Within HSE06, wurtzite Ga0.75Sc0.25N with 2.08% Lu on the cation sublattice (zero pressure, one Ga35Sc12LuN48 SQS) (remark: the same calculation in r2SCAN+rVV10 missed its lab check) is found to have an ε∞,⊥ of 5.33 and an out-of-plane optical dielectric constant (parallel to c) of 5.46.
wurtzite Al0.83Sc0.17N with 2.08% Y on the cation sublattice (zero pressure, one Al39Sc8YN48 SQS) was studied in r2SCAN+rVV10 (remark: this method missed its lab check), where its ε∞,⊥ equals 4.67 and its out-of-plane optical dielectric constant (parallel to c) equals 4.86.
Within r²SCAN, wurtzite AlN with Mg on 12.5% of the cation sites and Zr on 12.5% of the cation sites (stress-free, one quasi-random Al36Mg6Zr6N48 cell) (remark: the same calculation in r2SCAN+rVV10 missed its lab check) is found to have an ε∞,⊥ of 4.73 and an out-of-plane optical dielectric constant (parallel to c) of 4.98.
wurtzite Al0.75Sc0.25N with 16.7% Y on the cation sublattice ((0001) film, equibiaxial strain -2%, one SQS realization, cell contents Al28Sc12Y8N48) was studied in r2SCAN+rVV10 (remark: this method missed its lab check), where its ε∞,⊥ equals 5.23 and its out-of-plane optical dielectric constant (parallel to c) equals 5.39.